Formula; Case; Functional; Remark; Result
SiO2 on Si(001) (model 2); Si dangling bond (backed by three Si, a centre of the Pb family) near the interface, 1.2 Å into the Si from interface 2, total charge 0, reaction: Si-H + H2O → Si-OH + H2; r2SCAN; "one path at one site in one model; a route with other bond changes is lower; not checked against measurements"; transition state (TS) energy with the non-interacting neutral passivated defect and H2O gas molecule as the reference 2.16 eV
SiO2 on Si0.75Ge0.25(001) strained to the silicon lattice; Si dangling bond (backed by two Si and one Ge, a centre of the Pb family) near the interface, 0.9 Å into the Si0.75Ge0.25 from interface 1, total charge 0, reaction: Si-H + H2O → Si-OH + H2; HISS; "one path at one site in one model; an end point may not be fully relaxed; not checked against measurements"; "transition state (TS) energy with the non-interacting neutral passivated defect and H2O gas molecule as the reference 1.77 eV; E_final − [E(isolated neutral passivated site) + E(H2O, gas)] -0.21 eV"